First-principles data

Q: What does r2SCAN+rVV10 give for a fcc Pt(110)/orthorhombic Rb2ZnCl4(001) stack?
A: The closest atomic contact across the interface is 2.42 Å and the interface dipole Δ is 1.93 eV.

Q: What does r2SCAN+rVV10 give for Ir(001)/ZnO(10−10) (remark: this method failed a lab check: a work of adhesion's change between two substrates)?
A: The interface separation energy is 2.28 J/m^2, the min(W_sep, 2γ_metal) is 2.28 J/m^2 and the wetting angle is 111 deg.

Task: estimate the GGA-PBEsol result for Ca2PbHfO6 (P21/m).
Answer: bulk modulus K 146 GPa

Task: estimate the r²SCAN result for Fe6P2H (Fm-3m).
Answer: lattice mismatch strain with hexagonal BN(0001) for the best simple match that retains symmetry 3.1 %

Task: estimate the r2SCAN+rVV10 result for a cubic SrF2(111)/rhombohedral KPrS2(0001) stack.
Answer: work of separation per unit area 0.367 J/m^2, closest atomic contact across the interface 2.73 Å and interface dipole Δ 1.46 eV

Q: What does HSE06+SOC give for In0.8125Ga0.1875As0.6875P0.3125/In0.25Al0.6875Ga0.0625As0.9375P0.0625 on InP(001)?
A: The CBM of In0.25Al0.6875Ga0.0625As0.9375P0.0625 relative to In0.8125Ga0.1875As0.6875P0.3125 is 0.763 eV, the VBM of In0.8125Ga0.1875As0.6875P0.3125 relative to In0.25Al0.6875Ga0.0625As0.9375P0.0625 is 0.225 eV, the calculated band gap Eg of In0.8125Ga0.1875As0.6875P0.3125 is 0.728 eV and the calculated band gap Eg of In0.25Al0.6875Ga0.0625As0.9375P0.0625 is 1.72 eV.

Q: What does r2SCAN+rVV10 give for a rhombohedral RbNdS2(10-14)/rhombohedral RbYS2(10-14) stack?
A: The work of separation per unit area is 1.01 J/m^2, the closest atomic contact across the interface is 2.79 Å and the interface dipole Δ is -0.0976 eV.

Task: estimate the r2SCAN+rVV10 with HSE06 band edges result for Pt(001)/Y2SiO5(001).
Answer: electron barrier height 4.09 eV

Task: estimate the r2SCAN+rVV10 result for a cubic PbTe(100)/cubic BeSe(100) stack.
Answer: work of separation per unit area 0.454 J/m^2, closest atomic contact across the interface 2.49 Å and interface dipole Δ -1.39 eV

Task: estimate the r2SCAN+rVV10 with HSE06 band edges result for Pm-3m PrCd(110) on P63/mmc K3Sb(10-10) (remark: this method failed a lab check: a barrier's change between two metals on one substrate; 4f levels left out).
Answer: electron barrier height -0.192 eV and hole barrier height 1.06 eV

Task: estimate the r2SCAN+rVV10 result for Fm-3m CaS(100) on R-3m NaN3(01-12).
Answer: work of separation per unit area 0.399 J/m^2, closest atomic contact across the interface 2.54 Å and interface dipole Δ 0.576 eV

Task: estimate the r2SCAN with HSE06 band edges result for Pd2Si on Ga2AsSb(001) (remark: this method failed a lab check: a barrier's change between two contacts on one III–V crystal; this method failed a lab check: a barrier's change between two nitrides or other such compounds on Si or Ge).
Answer: electron barrier height 0.156 eV and hole barrier height 0.255 eV

Task: estimate the HSE06+SOC result for the In0.3125Ga0.6875As0.8125Sb0.1875/AlAsSb (Sb content 75%) interface (substrate: InP(001)).
Answer: CBM of AlAs0.25Sb0.75 relative to In0.3125Ga0.6875As0.8125Sb0.1875 0.765 eV, VBM of In0.3125Ga0.6875As0.8125Sb0.1875 relative to AlAs0.25Sb0.75 -0.0147 eV, calculated band gap Eg of In0.3125Ga0.6875As0.8125Sb0.1875 0.513 eV and calculated band gap Eg of AlAs0.25Sb0.75 1.26 eV

Q: What does r2SCAN+rVV10 give for a tetragonal YSi2(001)/cubic CaS(100) stack?
A: The closest atomic contact across the interface is 2.82 Å and the interface dipole Δ is 1.68 eV.

Q: What does r²SCAN give for perovskite SrTaO2N (I4/mcm, No. 140)?
A: The misfit strain for the best symmetry-preserving match to Si(001) is 3.1 %, the minimal coincident interface area (MCIA) with Si(001) at 2% tolerance is 222 Å², the misfit strain ε on Si(001) (optimal simple match with symmetry preserved) is 3.1 % and the epitaxial strain on Si(001) (best simple match) is 3.1 %.

Task: estimate the a learned potential, on a structure that it relaxed and DFT didn't result for Hf9HgSn2 (P4/mmm, No. 123) (partner: Cu(111), face: (0 0 1)).
Answer: adhesion work with the copper (111) surface predicted by a machine-learned interatomic potential on its own optimized geometry, without DFT optimization 3.68 J/m^2 and wetting ratio with the copper (111) surface predicted by a machine-learning force field on a geometry optimised by that force field and not by DFT 1.03

Q: What does r2SCAN+rVV10 with HSE06 band edges give for P-3m1 NiTe2(0001) on P63mc CdBr2(0001) [4H polytype] (remark: this method failed a lab check: a barrier's change between two metals on one substrate)?
A: The electron barrier height is 0.591 eV and the hole barrier height is 3.30 eV.

Q: What does r2SCAN+rVV10 with HSE06 band edges give for the orthorhombic Sr2Ta2O7(010)/rock-salt MgO(100) interface?
A: The VBM of Sr2Ta2O7 relative to MgO is -1.52 eV and the CBM of Sr2Ta2O7 relative to MgO is -3.86 eV.

Task: estimate the r2SCAN+rVV10 with HSE06 band edges result for P63/m Ca5P3O12F(10-11) on P4mm PbTiO3(100).
Answer: VBM of Ca5P3O12F relative to PbTiO3 -1.36 eV and CBM of Ca5P3O12F relative to PbTiO3 3.32 eV

Task: estimate the r2SCAN+rVV10 with HSE06 band edges result for fcc Pb(100) deposited on cubic ZnS(100) (remark: this method failed a lab check: a barrier's change between two metals on one substrate).
Answer: electron barrier height 1.72 eV and hole barrier height 1.69 eV

Task: estimate the r2SCAN+rVV10 with HSE06 band edges result for Fm-3m NaCl(100) on Fm-3m PbS(100).
Answer: VBM of NaCl relative to PbS -3.44 eV and CBM of NaCl relative to PbS 2.80 eV

Task: estimate the r2SCAN+rVV10 result for a hexagonal Zn(0001)/cubic C(111) stack.
Answer: closest atomic contact across the interface 2.11 Å

Q: What does r²SCAN give for Ti2WB2 (Cmmm)?
A: The ΔHf is -0.7 eV atom⁻¹.

Task: estimate the r2SCAN+rVV10 with HSE06 band edges result for the orthorhombic SrSnO3(010)/cubic Ge(100) interface.
Answer: VBM of SrSnO3 relative to Ge -3.11 eV and CBM of SrSnO3 relative to Ge -0.211 eV